Calculated properties

ZnCo8 (#139) by DFT (r2SCAN) → formation energy 0.0 eV per atom
trivanadium heptaoxide (#15) by r²SCAN+U → formation energy -2.3 eV per atom [expt.: formation enthalpy = -2327.9 kJ/mol (298 K)]
RuCoSr2O6 (#12) by DFT (r2SCAN) → formation energy -2.1 eV per atom
Cr2(PO4)(P2O7) (C2/c) by hybrid DFT (HSE06) → formation energy -2.2 eV per atom
Ru5TaSi4 (#123) by DFT (r2SCAN) → formation energy -0.6 eV per atom
NaLaC2O6 (#26) by r²SCAN+rVV10 → formation energy -2.3 eV per atom
NiK2H5 (#123) by DFT (r2SCAN) → formation energy -0.3 eV per atom
YSc3O (P21/c) by DFT (r2SCAN) → formation energy -1.2 eV per atom
GaIrZr4 (#124) by DFT-PBEsol → formation energy -0.6 eV per atom
Zn3Ni5 (#65) by DFT (r2SCAN) → formation energy -0.2 eV per atom
LiHP2O6 (#15) by DFT (r2SCAN) → formation energy -2.2 eV per atom
Al3O3N (#166) by DFT (r2SCAN) → formation energy -2.8 eV per atom
lithium chromium titanium oxide (#74) by hybrid DFT (HSE06) → formation energy -2.7 eV per atom
GdPdZn2 (Cmcm) by DFT (r2SCAN) → formation energy -0.6 eV per atom
PaCsO3 (#221) by hybrid DFT (HSE06) → formation energy -3.2 eV per atom
V2GeC (#194), no spin by DFT (r2SCAN) → formation energy -0.5 eV per atom
Au17Ca2 (#166) by DFT (r2SCAN) → formation energy -0.3 eV per atom
LiMgPO4 (Cmcm) by DFT (r2SCAN) → formation energy -2.8 eV per atom
lithium niobite (LiNbO2) by r²SCAN+rVV10 → formation energy -2.7 eV per atom
GaZnPS (#160) by DFT (r2SCAN) → formation energy -0.7 eV per atom
Ba2MnO3 (C2/c) by hybrid DFT (HSE06) → formation energy -2.4 eV per atom
TiNiTeO6 (#102) by r²SCAN+U → formation energy -1.9 eV per atom
farringtonite-type cobaltous phosphate by r²SCAN+U+rVV10 → formation energy -2.0 eV per atom
distrontium silicate (#164) by DFT (r2SCAN) → formation energy -3.1 eV per atom [expt.: Sr2SiO4 (phase not stated): formation enthalpy = -2304.5 kJ/mol, or -3.4121 eV/atom (298 K)]